K2PbNi2C4N4 (I4/mmm) by r²SCAN -> atomic volume 18.1 A^3/atom
NbBaO2N (Pmc2_1) by r²SCANh -> atomic volume 14.4 A^3/atom
YLuRb2O4 (Pnnm) by HSE06 -> enthalpy of formation -2.76 eV per atom
GaMnNi2 (Fm-3m) by GGA-PBE -> mass per unit volume 8.22 g/cc, energy above the convex hull of competing phases 9 meV per atom, atomization energy per atom 4.28 eV per atom, electronic DOS g(EF) 0.67 per eV per atom; vs lab value: density 8.14 g/cm³ (L2_1, powder, X-ray density from cell with a = 5.823 A, X-ray diffraction)
NaReO4 (Cmcm) by GGA-PBE -> atomic volume 18.0 A^3/atom
Ta2YLuO8 (C2) by PBE0 -> calculated energy gap 6.53 eV
IrNi3Eu2 (P6_3/mmc) by r²SCAN -> mass per unit volume 11.30 g/cc, energy above the convex hull of competing phases 6 meV per atom, atomization energy per atom 4.50 eV per atom, electronic DOS g(EF) 1.10 per eV per atom
Ta4Cr2O13 (C2/m) by GGA-PBE -> enthalpy of formation -2.57 eV per atom